DFT-LDA gives the (010) facet of magnesium cadmium zinc sulfide (Mg2CdZnS4) in Cm, no. 8 (d_slab = 8.0 Å) (remark: doubtful: it includes the strain energy of another functional's geometry) an E_surf of 0.65 J m-2. DFT (PBEsol) gives the (11-20) facet of vanadium rhodium carbide (V2RhC) in P6_3/mmc, no. 194 (d_slab = 7.1 Å) an E_surf of 3.15 J m-2.